Q: What does HSE06 on r²SCAN geometries give for an O atom (bonded to 3 In and 1 Zn; 3.86 Å from the defect) at interstitial H (charge +1; as a hydroxyl; nearest metals Zn at 2.4 Å, Ga at 2.5 Å, Ga at 2.5 Å, In at 2.6 Å and In at 3.0 Å) in amorphous InGaZnO4 of low density (5.53 g/cm³) (remark: such values missed their lab check; a learned potential made the glass)?
A: The ¹⁷O quadrupole coupling C_Q (eQV_zz/h) is -2.64 MHz.